{"compound": "CoNi5", "space_group": "P-6m2", "system": "(11-20) surface, 3.7 Å film", "method": "r²SCAN", "net magnetization [μB per atom]": 1.0}
{"compound": "InGaMn", "space_group": "Amm2, no. 38", "method": "GGA-PBEsol", "net magnetization [μB per atom]": 0.6}
{"compound": "NiPdPt3Fe5 (110) surface", "space_group": "P4mm, no. 99", "system": "film thickness 7.5 Å", "method": "GGA-PBEsol", "net magnetization [μB per atom]": 1.7}
{"compound": "MnSrSi", "system": "(100)-oriented film, around 10 Å in thickness, indices relative to the ordered structure's axes", "method": "r²SCAN", "net magnetization [μB per atom]": 0.9}